| Formula | Symmetry | Case | Functional | Remark | Result |
|---|---|---|---|---|---|
| diffusion of the Al vacancy along the Σ5 (310)[001] symmetric tilt grain boundary in θ-CuAl2 | - | - | PBEsol | not checked against measurements | segregation energy from the same defect in bulk CuAl2 (negative if bound) -0.87 eV |
| Zn in place of one Si atom 0.4 Å below the Sc-terminated ScSi(010) surface | - | axes c < a < b | BEEF-vdW on rescaled rev-vdW-DF2 geometries | the same calculation in rev-vdW-DF2 missed its lab check on pure metals; reference state: run without spin, though it may be magnetic | segregation energy (from the like site 5.4 Å deep, negative if this site is favored) -0.32 eV |
| (111)-oriented CoSi₂ with a bare surface ending in the atomic planes Si, Co, Si | - | surface Co atom (bonded to 6 Si, and to C and Al of the adsorbate; 0.1 Å below the adsorbate-free surface's top heavy atom) beside intact adsorbed AlMe3, at a coverage of 0.91/nm² | r2SCAN ΔSCF on r2SCAN+rVV10 geometries | its lab check passed, but had no case like this; its calibration, in a metal, may not carry over; at best metastable, as a reacted form is lower | core-level Co 2p3/2 binding energy (from the Fermi level, calibrated to one measured line) 778.38 eV |
| H-covered Si(111) at 15.6 H atoms/nm², starting from the clean (2×2) reconstruction with adatoms and rest atoms | - | simulation cell with a 1.53 nm² cross-section parallel to the surface | HSE06//r2SCAN+rVV10 | a rebuilt layer, which a real surface needn't reach; r2SCAN+rVV10 missed its lab check on level shifts | shift of the vacuum level from the unmodified surface (against the potential deep in the slab) -0.11 eV |
| Ir(111) with 25% of its top-layer atoms replaced by Pt | - | - | PBEsol | the added element's arrangement is assumed | work function 5.57 eV |
| cubic rocksalt (B1) GaN with zinc and zirconium substituting 12.5% and 12.5% of the cations, respectively | - | fully relaxed, single Ga₃₆Zn₆Zr₆N₄₈ SQS | r2SCAN | not checked against measurements | lattice constant a 4.299 Å |
| substitutional Rh at the Al site 2.1 Å below the Al/Ni-terminated NiAl(110) surface | - | - | BEEF-vdW on rescaled rev-vdW-DF2 geometries | the same calculation in rev-vdW-DF2 missed its lab check on pure metals | substitution energy (Rh taken from solid Rh, Al returned to solid Al) 1.11 eV; segregation energy (from the like site 4.2 Å deep, negative if this site is favored) 0.01 eV |
| F loss from SiF₃CH₃* to give SiF₂CH₃* and F* on Si-terminated C49-TiSi₂(021) (a axis shortest, b axis longest) | - | - | rev-vdW-DF2 | this method missed its lab check; DFT didn't follow the whole path | activation barrier from the adsorbed reactant 0.66 eV; energy of the transition state relative to the gas-phase reactant 0.38 eV |
| gas-phase ligand substitution of TaI₅ with SiH₃N(CH₃)₂, giving Ta(N(CH₃)₂)I4 and releasing SiH₃I | - | - | ωB97M-V//ωB97X-D3(BJ) | - | Eckart tunneling factor at the highest transition state (100 °C) 1; Eckart tunneling factor at the highest transition state (200 °C) 1; Eckart tunneling factor at the highest transition state (300 °C) 1; Eckart tunneling factor at the highest transition state (400 °C) 1 |
| amorphous InGaZnO4 (cooled at 3 K/ps) | - | O atom (neighbours Ga at 1.82 Å (which has 4 O), Zn at 1.93 Å (5 O), In at 2.26 Å (6 O)), defect-free, quenched sample 2, rearranged to a lower form, 1 eV broadening, energy scale calibrated to ZnO's measured peak | r2SCAN with a full core hole | not checked against measurements; a learned potential made the glass | peak cross-section of the O K-edge absorption (1st of 3 peaks) 1.09 Mb; peak cross-section of the O K-edge absorption (2nd of 3 peaks) 0.69 Mb; peak cross-section of the O K-edge absorption (3rd of 3 peaks) 0.38 Mb |
| isolated neutral Ga–As atom pair | - | positive sign corresponds to δ+ on As, lowest electronic state obtained | scalar-relativistic r2SCAN | - | dipole moment (2 Å apart) -1.18 D; dipole moment (2.2 Å apart) -1.59 D |
| (101) surface of α-cristobalite SiO₂ with a single-silanol density of 4.9 nm⁻² | - | Al atom (in C4H10AlO4; bonded to O and C, and to 2 O of the surface) of the adsorbed product of the step O-AlMe(OiPr)* + O3 → O-AlMe(OCMe2-OOOH)* (earlier: AlMe2(OiPr) monomer binds at O-H and loses Me as CH4), at a coverage of 0.61/nm² | HSE06 ΔSCF on r2SCAN+rVV10 geometries | not checked against measurements; the product may have lower forms | core-level Al 2p3/2 binding-energy shift (relative to Al bonded to O and 2 C in gaseous AlMe2(OiPr)) 0.10 eV |
| gaseous TiF(OH)3 | - | name: fluorotrihydroxotitanium | binary-encounter-Bethe (BEB) theory on Hartree-Fock orbitals with an ωB97M-V threshold | not checked against measurements; Hartree-Fock's electronic state may differ from DFT's | total electron-impact ionization cross section at 200 eV 7.95 Å²; total electron-impact ionization cross section at 500 eV 5.13 Å²; total electron-impact ionization cross section at 1000 eV 3.23 Å² |
| periclase (MgO) | - | titanium substitutional on magnesium (Ti_Mg), most favourable atomic arrangement for each defect charge | r2SCAN | the supercell may bias an open shell's anisotropy; not checked against measurements | slope of the formation energy with tensile biaxial strain in the (001) plane (charge 0) -54 meV/%; slope of the formation energy with tensile strain under uniaxial stress along [110] (charge 0) -26 meV/% |
| gas-phase protolysis MoO2Br2 + (CH3)3CNH2 → MoO2((CH3)3CNH)Br + HBr | - | - | ωB97X-D3(BJ) | - | reaction entropy at 298 K and 1 bar -25.1 J/(mol K); zero-point contribution to the reaction enthalpy -12.5 kJ/mol |
| bare RuAl(110) | - | surface Ru atom (bonded to 6 Al and 4 Ru, and to F of the adsorbate; level with the adsorbate-free surface's top heavy atom; one of 2 alike) beside reacted SiF4 (split into F3Si (on Ru) and F (on Al and Ru)), coverage 1.00 per nm² | RPBE ΔSCF on r2SCAN+rVV10 geometries | its lab check passed, but had no case like this; its calibration, in a metal, may not carry over; other products may be lower | core-level Ru 3d5/2 binding energy (from the Fermi level, calibrated to one measured line) 278.56 eV |
| a-Al₂O₃ with a surface OH coverage of 7.2 per nm² | - | aniline adsorbed, cell footprint 1.11 nm² | optB88-vdW//r2SCAN+rVV10 | not checked against measurements; one patch of a glass that a learned potential made; the slab has a lower form | molecular adsorption energy (negative if bound) -1.52 eV |
| gas-phase reaction SnCl3(OiPr) → SnHCl3 + Me2CO | - | - | transition-state theory on r2SCAN-D4//PBE0-D3(BJ) | not checked against measurements | log10 of the high-pressure rate constant in s⁻¹ (200 °C) -5.8; log10 of the high-pressure rate constant in s⁻¹ (300 °C) -2.5; log10 of the high-pressure rate constant in s⁻¹ (400 °C) -0.1 |
| an isolated pair of neutral Zr and In atoms | - | lowest electronic state found, spin-unrestricted | scalar-relativistic LDA | unlike r2SCAN's | net number of unpaired spins (1.2 Å apart) 3; net number of unpaired spins (1.3 Å apart) 3; net number of unpaired spins (1.4 Å apart) 3; net number of unpaired spins (1.5 Å apart) 1; net number of unpaired spins (1.6 Å apart) 1; net number of unpaired spins (2 Å apart) 1 |
| wurtzite ZnO | P63mc | Ca migration by the vacancy mechanism, path: the lowest for long-range travel within one plane, on Zn's site, paired with a vacancy of Zn, charge -2 | r2SCAN | a rival form or path lies close; not checked against measurements | migration barrier at a hydrostatic volume change of -1.5% 1.210 eV; migration barrier at a hydrostatic volume change of +1.5% 1.174 eV; migration barrier at +2% biaxial strain in the (001) plane 1.350 eV; migration barrier at -1% strain under uniaxial stress along [100] in the most favourable orientation 1.156 eV; migration barrier at +1% strain under uniaxial stress along [100] in the most favourable orientation 1.222 eV |
| gas-phase dissociative ionization e⁻ + InMe2(CH2SiMe3) → InMe(CH2SiMe3) + CH3⁺ + 2 e⁻ | - | - | PBE0-D3(BJ)//ωB97X-D3(BJ) | not checked against measurements | thermochemical threshold energy at 0 K 12.58 eV |
| SiF₂CH₃* ⟶ SiFCH₃* + F* at the Ni-terminated (100) facet of δ-phase Ni₂Si (lattice constants b < a < c) | - | - | harmonic transition-state theory on optB88-vdW//rev-vdW-DF2 | the same calculation in rev-vdW-DF2 missed its lab check on barriers | log10 of the forward rate constant in s⁻¹ (200 °C) 4.2; log10 of the forward rate constant in s⁻¹ (300 °C) 5.8; log10 of the forward rate constant in s⁻¹ (400 °C) 6.8; log10 of the backward rate constant in s⁻¹ (300 °C, per site at unit coverages) 11.5 |
| elementary step CF₃C(O)CO* + * → CC(CF₃)O* + O* on Rh(211) | - | - | rev-vdW-DF2 | this method missed its lab check | activation barrier from the adsorbed reactant 0.70 eV |
| orthorhombic (Pca2_1) Hf₀.₅Zr₀.₅O₂(111) ferroelectric capacitor with Ru(0001) electrodes at zero bias | - | 6 cation planes thick, ordered alloy, hcp Ru strained to fit the film, abrupt single-domain model, polarization counted from cubic fluorite, with 1/4 O added for each outermost cation at its top interface, at the bottom electrode | r2SCAN+rVV10 | this method missed its lab check; includes any change in the interface's bonding | change in the electron barrier on polarization switching (pointing away from the electrode minus toward it) -0.21 eV; change in the electron barrier on polarization switching (pointing away from the electrode minus toward it, scaled to a thick film) -0.20 eV; effective screening length -0.027 Å |
| unsupported 6-cation-layer Hf₀.₅Zr₀.₅O₂ (010) slab cleaved from the monoclinic P21/c phase | - | strained +1.5% along both in-plane axes, Hf and Zr on alternating atomic planes, nothing adsorbed | r2SCAN+rVV10 | not checked against measurements | mean cation Bader charge in cation layer 1 (counted from the surface, mean of both faces) 2.62 e; mean cation Bader charge in cation layer 2 (counted from the surface, mean of both faces) 2.65 e; mean cation Bader charge in cation layer 3 (counted from the surface, mean of both faces) 2.67 e |
| elementary step CHNH₂* → CHNH* + H* on the Si-terminated (011) surface of PtSi (axes b < a < c) | - | - | r2SCAN+rVV10//rev-vdW-DF2 | the same calculation in rev-vdW-DF2 missed its lab check | activation barrier from the adsorbed reactant 0.87 eV |
| oxygen vacancy in amorphous mixed In–Zn oxide, metal ratio In:Zn = 5:1 | - | site-averaged, Fermi level at the conduction band minimum (n-type limit), ½O₂ reference | HSE06 | a learned potential made the glass; not checked against measurements; some of its traps are shallow in r2SCAN, and may ionise in a larger cell | formation energy (charge 0) 3.16 eV |
| H_i in a-In-Ga-Zn-O (In:Ga:Zn = 1:2:1) | - | realization no. 2 of the 171-atom cell | r2SCAN + transition-state theory | a learned potential made the glass; not checked against measurements | ratio of the proton's diffusivity to the deuteron's (at 100 °C) 1.4; ratio of the proton's diffusivity to the deuteron's (at 200 °C) 1.5; ratio of the proton's diffusivity to the deuteron's (at 300 °C) 1.6; ratio of the proton's diffusivity to the deuteron's (at 400 °C) 1.5 |
| the gas-phase dissociative ionization e⁻ + HCOF → FCO + H⁺ + 2 e⁻ | - | - | CCSD(T)//ωB97X-D3(BJ) | not checked against measurements | thermochemical threshold energy at 0 K 17.90 eV |
| polar orthorhombic (Pca21) HfO2 with Y on 3.12% of the cation sites, Sc on 3.12% of the cation sites and compensating vacancies on 1.56% of the O sites | - | stress-free, one quasi-random Hf30YScO63 cell | r2SCAN+rVV10 | - | mean Bader charge of Y 2.25 e; mean Bader charge of Hf 2.73 e; mean Bader charge of Sc 2.10 e; mean Bader charge of O -1.37 e |
| clean (0001) facet of Ru | - | reaction triazole → C2H2N3* + H* (by N-H scission; triazole = 1,2,4-triazole), supercell area 1.01 nm², p_gas = 10 Pa | transition-state theory on r2SCAN+rVV10 | this method missed its lab check on sticking probabilities; with estimated vibrations | log10 of the net rate per site in s⁻¹, ignoring competing reactions (150 °C) 4.5; log10 of the net rate per site in s⁻¹, ignoring competing reactions (250 °C) 4.4; log10 of the net rate per site in s⁻¹, ignoring competing reactions (350 °C) 4.4; log10 of the net rate per site in s⁻¹, ignoring competing reactions (450 °C) 4.4 |
| conversion of adsorbed Al(CH₃)₂ and adsorbed TiCl₄ into adsorbed Al(CH₃)₂Cl and adsorbed TiCl₃ on Al-terminated Al₃Ti(110) | - | - | rev-vdW-DF2 | further bonds break past the saddle | Ti-Cl distance in the transition state (breaking bond) 3.51 Å; Al-Cl distance in the transition state (forming bond) 2.60 Å; magnitude of the transition state's imaginary frequency (rigid slab) 66 cm-1; net Bader charge on the adsorbate in the transition state -1.75 e; zero-point correction to the forward barrier -0.01 eV |